Computed values

Within ωB97M-V//ωB97X-D3(BJ), the gas-phase dissociative ionization e⁻ + RuF(CO) → RuF + CO⁺ + 2 e⁻ (remark: not checked against measurements) is found to have a thermochemical threshold E<sub>th</sub>(0 K) of 15.89 eV.
the gas-phase dissociative ionization e⁻ + tBuBr → tBu⁺ + Br + 2 e⁻ (parent molecule: tert-butyl bromide) was studied in CCSD(T)//ωB97X-D3(BJ), where its thermochemical threshold E<sub>th</sub>(0 K) equals 9.79 eV.
Within B2GP-PLYP-D3(BJ)//ωB97X-D3(BJ), the gas-phase reaction e + OsCl<sub>3</sub> → OsCl<sub>2</sub> + Cl⁺ + 2e (remark: not checked against measurements) is found to have a thermochemical threshold E<sub>th</sub>(0 K) of 16.01 eV.
Within ωB97M-V//ωB97X-D3(BJ), the gas-phase DEA channel BCl<sub>3</sub>(AsH<sub>3</sub>) + e⁻ → BCl<sub>3</sub>⁻ + AsH<sub>3</sub> (remark: not checked against measurements) is found to have a thermochemical threshold E<sub>th</sub>(0 K) of -0.49 eV.
Within PBE0-D3(BJ)//ωB97X-D3(BJ), the gas-phase DEA reaction TiCl<sub>2</sub>Br<sub>2</sub> + e⁻ → TiClBr<sub>2</sub>⁻ + Cl (remark: not checked against measurements) is found to have a thermochemical threshold E<sub>th</sub>(0 K) of 1.60 eV.
Within PBE0-D3(BJ)//ωB97X-D3(BJ), the gas-phase dissociative ionization e⁻ + C2F3 → C2F2⁺ + F + 2 e⁻ (parent molecule: trifluorovinyl radical) (remark: not checked against measurements) is found to have a thermochemical threshold E<sub>th</sub>(0 K) of 14.14 eV.
dissociative electron attachment to gas-phase Mo(CF<sub>3</sub>)Cl<sub>5</sub> yielding Cl⁻ and Mo(CF<sub>3</sub>)Cl<sub>4</sub> was studied in PBE0-D3(BJ)//ωB97X-D3(BJ) (remark: not checked against measurements), where its thermochemical threshold E<sub>th</sub>(0 K) equals -2.07 eV.
Within B2GP-PLYP-D3(BJ)//ωB97X-D3(BJ), the gas-phase dissociative ionization e⁻ + SnH2I → SnHI⁺ + H + 2 e⁻ (remark: not checked against measurements) is found to have a thermochemical threshold E<sub>th</sub>(0 K) of 10.14 eV.
Within CCSD(T)//ωB97X-D3(BJ), the process e⁻ + Ir(OH) → Ir⁻ + OH (DEA, gas phase) (remark: not checked against measurements) is found to have a thermochemical threshold E<sub>th</sub>(0 K) of 1.70 eV.
Within B2GP-PLYP-D3(BJ)//ωB97X-D3(BJ), the gas-phase DEA channel Fe(C<sub>4</sub>H<sub>6</sub>)(CO)<sub>3</sub> + e⁻ → Fe(C<sub>4</sub>H<sub>6</sub>)(CO)<sub>2</sub>⁻ + CO (ligand: butadiene) (remark: not checked against measurements; the double hybrid and the other functionals disagree; spin-contaminated) is found to have a thermochemical threshold E<sub>th</sub>(0 K) of 1.49 eV.
Within CCSD(T)//ωB97X-D3(BJ), the gas-phase dissociative ionization e⁻ + GeH2Et → GeHEt⁺ + H + 2 e⁻ (remark: not checked against measurements) is found to have a thermochemical threshold E<sub>th</sub>(0 K) of 10.66 eV.
the gas-phase dissociative ionization e⁻ + ZrCl2(OEt) → ZrCl(OEt) + Cl⁺ + 2 e⁻ was studied in CCSD(T)//ωB97X-D3(BJ) (remark: not checked against measurements; a ground state's spin is unsure), where its thermochemical threshold E<sub>th</sub>(0 K) equals 18.32 eV.
the gas-phase dissociative ionization e⁻ + MnCp(NH2) → Mn(NH2)⁺ + Cp + 2 e⁻ was studied in B2GP-PLYP-D3(BJ)//ωB97X-D3(BJ) (remark: not checked against measurements), where its thermochemical threshold E<sub>th</sub>(0 K) equals 10.47 eV.
Within B2GP-PLYP-D3(BJ)//ωB97X-D3(BJ), dissociative electron attachment to gas-phase GeH<sub>3</sub>Cl yielding Cl⁻ and GeH<sub>3</sub> (remark: not checked against measurements) is found to have a thermochemical threshold E<sub>th</sub>(0 K) of 0.57 eV.
the gas-phase dissociative ionization e⁻ + PH2(NEt2) → PH(NEt2)⁺ + H + 2 e⁻ was studied in B2GP-PLYP-D3(BJ)//ωB97X-D3(BJ) (remark: not checked against measurements), where its thermochemical threshold E<sub>th</sub>(0 K) equals 9.44 eV.
Within PBE0-D3(BJ)//ωB97X-D3(BJ), dissociative electron attachment to gas-phase SnOF yielding F⁻ and SnO (remark: not checked against measurements) is found to have a thermochemical threshold E<sub>th</sub>(0 K) of -0.14 eV.